DFT results

With r2SCAN, we obtain for PdRu₂Ti₃ (space group P4/mmm) a plasma frequency ωp of 4.05 eV, a root mean square (RMS) electron velocity on the Fermi surface of 3.25 ×10⁵ m/s, a ρλ of 10.7 ×10⁻¹⁶ Ω m², a minimum plasma frequency of 3.98 eV, an ωp,max of 4.18 eV and a ρ0λ along the best axis of 9.74 ×10⁻¹⁶ Ω m².
Calculations on TaSbSe4 (space group C2/m) with r²SCAN+rVV10 yield a plasma frequency ωp of 1.91 eV, a root mean square (RMS) electron velocity on the Fermi surface of 4.41 ×10⁵ m/s, a ρλ of 63.5 ×10⁻¹⁶ Ω m², a minimum plasma frequency of 0.68 eV, an ωp,max of 2.79 eV and a ρ0λ along the best axis of 29.8 ×10⁻¹⁶ Ω m².